When BiInSe2Te in R3m is calculated with DFT-PBEsol, the m_e* is 0.18 m_e. We ran mBJ on KLaZr2O6 in Fm-3m (remark: doubtful) and found that its m_e* is 9.03 m_e.